Calculated properties

According to optB88-vdW//rev-vdW-DF2, the H2 adsorbate on the Rh(211) slab with a pre-existing adlayer of 2.2 Cp rings/nm² (1.78 nm² of surface per periodic cell) (remark: the same calculation in rev-vdW-DF2 missed its lab check on clean surfaces; the layer rearranges into a higher form than its reference, and a lower one may exist; it may split as it lands) has an adsorption energy E_ads (negative = bound) of -0.16 eV.
According to ωB97M-V//r2SCAN+rVV10, thiophene adsorbed on diamond(100)-(2×1), with one H on each dimer atom (non-dissociative adsorption, θ = 0.99 nm⁻²) (remark: not checked against measurements) has an adsorption energy (negative if bound) of -0.45 eV.
At the ωB97M-V//r2SCAN+rVV10 level, GaEt3 adsorbed on bare Ge(100), with buckled dimers (p(2×2)) (non-dissociative adsorption, θ = 0.78 nm⁻²) (remark: the same calculation in r2SCAN+rVV10 missed its lab check; at best metastable, as a reacted form is lower in r2SCAN+rVV10) shows an adsorption energy (negative if bound) of -1.21 eV.
According to RPBE//rev-vdW-DF2, O2 adsorbed on Si-terminated HfSi(210) (axes b < c < a) (remark: the same calculation in rev-vdW-DF2 missed its lab check; some starts fell apart, so it may be short-lived) has an adsorption energy E_ads (negative = bound) of -2.06 eV and an E_form using H2O gas and H2 gas as references of 2.66 eV.